cubic Cu7Cr (#225), neutral chromium antisite on the copper site (next to 12 Cu), 32-atom supercell, Cu-rich conditions
functional: PET-OMat-S (machine-learned potential)
defect formation enthalpy ΔHf: -0.1 eV

rhombohedral AgKF6 (#166), (11-20) surface plane, 11.5 Å thin film
functional: HSE06
electron affinity χ: 7.9 eV

monoclinic TaKS5 (#14), neutral potassium vacancy defect (9-fold site), 56-atom supercell
functional: HSE06
theoretical max. energy gap near EF: 2.349 eV
theoretical HOMO-LUMO energy gap ΔEHL: 0.000 eV

SnZr8, (110) surface slab, ~14 Å thick ({100} of the parent cubic lattice), outermost Zr replaced by Sc
functional: HSE06
theoretical bandgap: 0.0 eV

Ba2NbO4 (I4/mmm), (001) surface, 6.6 Å film
functional: r2SCAN
specific surface energy: 0.5 J/m2

tetragonal ZnNiRhTa (#119), (100) surface plane, 3.9 Å thin film
functional: r2SCAN
average nearest-neighbor distance ⟨dNN⟩: 2.527 Å
film thickness measured between the outermost atomic centers: 2.460 Å
shortest interatomic distance d_min: 2.443 Å

V3Mo2Cr4 (P-3m1)
functional: PBEsol
remark: without LO-TO splitting
highest-frequency Γ mode without LO–TO splitting: 310 cm⁻¹

hexagonal Ga3RhCa3Ge2 (#189), neutral gallium vacancy defect, 27-atom supercell
functional: r2SCAN
average outward movement of the atoms coordinating the defect site: 0.075 Å
largest atomic shift in the host crystal: 0.196 Å

monoclinic RhNb (#11), (010) surface plane, 13.6 Å thin film
functional: optPBE-vdW
density of states within about 0.2 eV of the Fermi energy: 0.981 states/eV per atom

rhombohedral AlCuF6 (#148), (11-20) surface plane, 9.7 Å thin film
functional: PBEsol
electron affinity χ: 9.6 eV

LaAg2Si2 (I4/mmm), (100) surface, 4.3 Å film
functional: PBEsol
density of states within about 0.2 eV of the Fermi energy: 0.413 states/eV per atom

tetragonal Nb5Ba2O9 (#123)
functional: HSE06
density of states within about 0.4 eV of the Fermi energy: 0.118 states/eV per atom

tetragonal PdTa (#129), lead-on-palladium substitution, 1/16 substitution
functional: r²SCAN+rVV10
density of states within about 0.4 eV of the Fermi energy: 0.639 states/eV per atom

cubic GaCo2Nb (#225)
functional: SCAN
magnetic moment: 0.5 Bohr magnetons per atom
lab value: saturation moment per atom 0.347 μB (at 4.2 or 5 K)

Pt3Sn4 (C2/m), (001) surface, 5.4 Å film
functional: HSE12s
remark: doubtful: it includes the strain energy of another functional's geometry
specific surface energy: 0.8 J/m2

CsRb3RhO4 (Cm)
functional: MACE-MPA-0 (machine-learned potential)
polycrystalline shear modulus in the Voigt-Reuss-Hill approximation: 11.48 GPa
Young's modulus (Voigt–Reuss–Hill average): 29.93 GPa
frequency of the highest optical mode at Γ in the computed cell: 610.5 cm⁻¹
E_mix (ref. Cs4RhO4 and Rb4RhO4, both C2/m): 2.565 meV/atom
νH: 0.304
longitudinal acoustic velocity (polycrystalline average): 3.040 km/s